With HISS, we obtain for an O vacancy near the interface of monoclinic HfO2(001) on amorphous SiO2 (6.0 Å into the amorphous SiO2 from interface 1, total charge 0, reaction: Si-Si + NH3 → Si-NH2 + H-Si) (remark: one path at one site in one model; not checked against measurements) an E$_{IS}$ − E(site⁰) − E(NH$_3$, gas) of 0.18 eV, an E$_{TS}$ − E(site⁰) − E(NH$_3$, gas) of 2.30 eV and a FS energy referenced to the separated reactants, neutral site and gas-phase NH$_3$ of -0.15 eV.